Calculated properties

Q: What does r²SCAN give for WAl6Ba4O16 (I-4m2)?
A: The volume is 16.8 Å³ per atom.